- bare, unpassivated amorphous InGaZnO4, surface Zn atom (bonded to 3 O, and to N of the adsorbate; 1.6 Å below the adsorbate-free surface's top heavy atom) beside reacted Ti(NMe2)4 (split into C6H18N3Ti (on O and Zn) and C2H6N (on Ga)), adsorbed at a surface density of 0.86 × 10¹⁴ per cm²: r2SCAN ΔSCF on r2SCAN+rVV10 geometries (remark: its lab check passed, but had no case like this; one small patch, and a learned potential made the glass; its calibration, in a metal, may not carry over; other products may be lower) binding energy E_b of the zinc 2p3/2 level with respect to the vacuum level of the surface without adsorbates (calibrated to one measured line) 1027.09 eV